First-principles data

Formula	Symmetry	Functional	Result
As1 Mg1 Pd1	No. 62	r²SCAN	density 6.62 g/cm³; energy above competing phases 57 meV/atom; cohesive energy 3.47 eV/atom; states at Fermi level 0.38 per eV per atom
Ag1 P2 Se6 Tl1	No. 163	r²SCAN	density 5.38 g/cm³; energy above competing phases 12 meV/atom; cohesive energy 2.88 eV/atom
Fe3 Li4 O8 Ru1	No. 6	r2SCAN+U	density 4.89 g/cm³; energy above competing phases 52 meV/atom
B1 La1 Mo1 O6	No. 4	r2SCAN+rVV10	density 3.95 g/cm³; energy above competing phases 104 meV/atom; cohesive energy 6.50 eV/atom